At the DFT-HSE06 level, a neutral H interstitial (H(i)) in CdMgTe10Zn8 [P1, no. 1] (40-atom cell, from the pure elements) (remark: doubtful: it includes the strain energy of another functional's geometry) shows a defect formation energy of 2.34 eV.
At the mBEEF level, CdMgSSe [Pm, no. 6] shows a calculated band gap Eg of 2.35 eV.
According to DFT (LDA), a (10-10) slab of rhombohedral N3Na (8.4 Å film) has a CBM depth below vacuum of 2.37 eV.
According to r2SCAN+D3(BJ), Sb10Se3 [R-3m, no. 166] has an a-axis lattice constant of 4.225 Å and a lattice parameter c of 73.94 Å.
At the DFT-r2SCAN level, a (10-11) slab of Nb2Ni6Ta5 [R-3m, no. 166] (12.5 Å film) shows a density of electronic states g(E) within roughly 0.2 eV on either side of the Fermi level of 1.030 states/eV per atom.
According to optPBE-vdW, a neutral Ni-site vacancy (VNi) (site 3 of 3) in CoNi5Pt6 [P4/mmm, no. 123] (48-atom cell, from the pure elements) (remark: doubtful: it includes the strain energy of another functional's geometry) has a defect formation energy of 1.13 eV.
At the DFT-PBEsol level, Co at the Pt position (CoPt) (next to 3 Al and 6 Hf) in AlHfPt [P-62m, no. 189] (1 in 9) shows a density of electronic states g(E) within roughly 0.4 eV on either side of the Fermi level of 0.371 states/eV per atom.
At the r2SCAN+SOC level, La at the Ba position (LaBa) (17-fold site) in Ag8Ba3Ga3 [P-1, no. 2] (1 in 6) (remark: doubtful: it includes the strain energy of another functional's geometry) shows a ΔE_sub of -0.64 eV.
According to DFT (LDA), a (11-20) slab of HKNaP [P3m1, no. 156] (9.9 Å film) (remark: doubtful: it includes the strain energy of another functional's geometry) has an E_surf of 0.43 J m-2.
At the LC-ωPBE level, a neutral F interstitial (F(i)) in C2CdCoO6 [R-3, no. 148] (40-atom cell) shows a calculated HOMO-LUMO gap of 8.534 eV, a cell spin magnetic moment of 9 μB and a largest local spin magnetic moment μ_spin of 2.716 μB.
According to DFT-r2SCAN, Cs at the K position (CsK) in F6IrK2 [P-3m1, no. 164] (1 in 6) has a calculated width of the largest electronic gap close to EF of 2.506 eV and a calculated HOMO-LUMO gap of 0.441 eV.
At the r2SCAN+D3(BJ) level, Ba2Bi2Se5 [P-3m1] shows an a-axis lattice constant of 4.377 Å and a lattice parameter c of 17.29 Å.
At the rev-vdW-DF2 level, Bi4SSe7 [Cm, no. 8] shows a harmonic mean of the directional hole effective masses of 0.233 m_0 and an excess enthalpy over a mechanical mixture of C2/m BiSe2 and C2/m BiS2 of 2.462 meV per atom.
According to DFT-r2SCAN, I substituting for Te (next to 1 Ag and 3 Pt) in Pt3Ag3Te8 [R-3m] (1 in 16) has a density of electronic states g(E) within roughly 0.4 eV on either side of the Fermi level of 0.539 states/eV per atom.
According to PBEsol+DMFT, a neutral V-on-Ta antisite (site 1 of 3) in Ta4NbVN6 [P-6] (36-atom cell) has a largest persistent d-electron local moment in the paramagnet of 0.145 μB and a highest instantaneous on-site magnetic moment of the d electrons of 1.724 μB.
According to HSE12s, a neutral C-site vacancy (VC) (site 2 of 3) in C3Ge4Si5 [P3m1, no. 156] (36-atom cell) has a density of electronic states g(E) within roughly 0.4 eV on either side of the Fermi level of 0.196 states/eV per atom.
According to DFT-HSE06, a (110) slab of Br2Cs [I4/mmm, no. 139] (6.9 Å film) has a calculated band gap Eg of 3.32 eV.
At the DFT-r2SCAN level, Ir at the Pt position (Ir(Pt)) (site 1 of 4) in AgPt9V2 [P4/mmm, no. 123] (1 in 18) shows an a-axis lattice constant of 3.906 Å, a lattice parameter c of 11.78 Å, an avg. dopant–NN distance (12 neighbors) of 2.804 Å and a change in average atomic volume of -0.385 %.
According to DFT-r2SCAN, a neutral Al-site vacancy (VAl) in Al2CuMo [Cmmm, no. 65] (32-atom cell) has a density of electronic states g(E) within roughly 0.4 eV on either side of the Fermi level of 0.410 states/eV per atom.
According to DFT-HSE06, a (101) slab of In2MgSe4 [I-42m, no. 121] (20.7 Å film) has an E_vac − E_VBM of 6.53 eV.
At the PET-OMat-S (machine-learned potential) level, Co3Fe2Pt5 [P4/mmm, no. 123] shows a shear modulus (VRH average) of 92.11 GPa, a Hill Young's modulus EH of 233.5 GPa, a c11 of 343.7 GPa, a c12 of 42.26 GPa, a c13 of 122.1 GPa and a c33 of 247.7 GPa.
At the DFT-r2SCAN level, Si at the As position (SiAs) in AsCsMg4P2 [P4/mmm, no. 123] (1 in 4) shows a ΔE_sub of 2.62 eV.
At the TM level, Mn2CoIrNi5 [Cm] shows a density of electronic states g(E) within roughly 0.4 eV on either side of the Fermi level of 1.134 states/eV per atom, a spin polarisation of the electronic states near the Fermi level of -21.07 % and a largest local spin magnetic moment μ_spin of 3.287 μB.
At the DFT-r2SCAN level, a (11-20) slab of AlW2 [P-3m1, no. 164] (11.1 Å film) shows an E_surf of 2.66 J m-2.
At the WC level, BaGa2O4 [P6_322, no. 182] (remark: doubtful) shows a harmonic mean of the directional hole effective masses of 2.063 m_0.
At the DFT-PBEsol level, a (11-20) slab of AlF6LiRb2 [P-3m1, no. 164] (11.7 Å film) shows a CBM depth below vacuum of 1.48 eV.
At the DFT-PBEsol level, a neutral Zn-site vacancy (VZn) in Rh2YZn3 [P6/mmm, no. 191] (36-atom cell, from the pure elements) shows a defect formation energy of 2.02 eV.
According to PET-OMAD-S (machine-learned potential), Cd2SSe3Sn [P1, no. 1] has a formation enthalpy of -0.47 eV/atom.
At the PBEsol+SOC level, a thin film exposing the (001) face of O3Y2 (about 13 Å thick, with Gd for the outermost Y) shows a CBM depth below vacuum of 1.90 eV.
According to DFT-HSE06, a neutral Sn vacancy (5-fold site) in Sr2Rh4Sn3Bi [P-4m2] (30-atom cell) has a density of electronic states g(E) within roughly 0.4 eV on either side of the Fermi level of 0.406 states/eV per atom.
At the mBJ level, AuCs5P2 [R-3m, no. 166] shows a me* of 0.48 m_0.
At the optB88-vdW level, a (100) slab of Ca3PdZn8 [C2/m, no. 12] (13.1 Å film) (remark: doubtful: it includes the strain energy of another functional's geometry) shows an E_surf of 1.24 J m-2.